reaction Mo(acac)* → Mo(CH3C(O)CHC(CH2)O)* + H* on Mo(321), acac: acetylacetonate; RPBE//rev-vdW-DF2 (remark: this method puts whole depositions too far uphill); ΔE of reaction with adsorbates at infinite separation -0.57 eV